Computed values

HgAgBr6 (P-1, triclinic) / r²SCAN+rVV10 / minimum mercury–bromine bond distance d_min: 2.43 Å / dNN(Br–Br): 2.49 Å / minimum silver–bromine bond distance d_min: 2.50 Å
Zn5Au5Pd2 (C2/m, monoclinic) / r2SCAN / minimum palladium–zinc bond distance d_min: 2.52 Å / minimum gold–zinc bond distance d_min: 2.63 Å
Ga2Au2Sc5 (Cmce, orthorhombic) / r2SCAN / dNN(Ga–Ga): 2.48 Å / minimum scandium–gold bond distance d_min: 2.80 Å / minimum scandium–gallium bond distance d_min: 2.80 Å
Al2Sr3Sb4 (C2/m, monoclinic) / r²SCAN+rVV10 / minimum aluminum–antimony bond distance d_min: 2.60 Å / minimum strontium–antimony bond distance d_min: 3.24 Å
PuGd2O6 (Immm, orthorhombic) / r²SCAN+U / minimum plutonium–oxygen bond distance d_min: 2.14 Å / minimum gadolinium–oxygen bond distance d_min: 2.32 Å
NbRhTe5 (Cmcm) / r²SCAN+rVV10 / minimum rhodium–tellurium bond distance d_min: 2.62 Å / minimum niobium–tellurium bond distance d_min: 2.81 Å
Cu3Pd6Cr (P21/m, monoclinic) / r2SCAN / minimum chromium–palladium bond distance d_min: 2.59 Å / minimum palladium–copper bond distance d_min: 2.59 Å / dNN(Pd–Pd): 2.69 Å
SnFe3Mg2 (R-3m, rhombohedral) / r2SCAN / dNN(Fe–Fe): 2.58 Å / minimum iron–tin bond distance d_min: 2.62 Å / minimum magnesium–iron bond distance d_min: 3.00 Å